Calculated properties

GLLB-SC run on Cd4P6ICl (C2), +1.6% biaxial strain in the (010) plane finished: me* = 0.34 mₑ
DFT (PBEsol) run on Cs2Pb2Br3I3 (Cmmm), +1.5% biaxial strain in the (010) plane finished: me* = 0.16 mₑ